DFT results

Crystal	Space group	Method	Calculated largest energy gap near the Fermi level [eV]	Calculated energy gap between occupied and unoccupied states [eV]
Ga6P5As	P3m1	DFT (PBEsol)	1.252	1.252